DFT results

| Crystal | Space group | Functional | Result |
|---|---|---|---|
| CsKNa2Li12Si4O16 | I4/m | HSE06 hybrid DFT | calculated E<sub>g</sub> (direct) 6.79 eV; calculated E<sub>g</sub> (with SOC) 6.73 eV |
| monoclinic Pu<sub>4</sub>CaO<sub>12</sub> | C2/m | r2SCAN+U | calculated E<sub>g</sub> (direct) 0.93 eV; calculated E<sub>g</sub> (with SOC) 0.89 eV |
| triclinic LaNCl<sub>3</sub> | P-1 | r2SCAN+rVV10 | calculated E<sub>g</sub> (direct) 4.61 eV |
| tetragonal ZrSrBaO<sub>4</sub> | I4mm | HSE06 hybrid DFT | calculated E<sub>g</sub> (direct) 4.85 eV; calculated E<sub>g</sub> (with SOC) 4.69 eV |